Within TPSS, Se incorporated on the S sublattice (next to 3 Mo) in TiMoS4 (P-6m2) (substitution level 1/16) (remark: doubtful: it includes the strain energy of another functional's geometry) is found to have a substitution energy of 0.2 eV.
Within RPBE, Ta2NbVO10 (Pm) is found to have a volume of 14 Å³ per atom.
Within PBEsol, the (100) NbAs surface (I41md) (5.2-Å-thick slab) is found to have a mean distance to the nearest neighbour of 2.544 Å, a distance between the film's outermost nuclei of 3.578 Å and a shortest distance between two atoms of 2.447 Å.
Within r²SCAN+D3(BJ)-ATM, a sheet of Pt3Se4S2 (R3) (2 layers) (remark: doubtful) is found to have an electron affinity of 4.3 eV.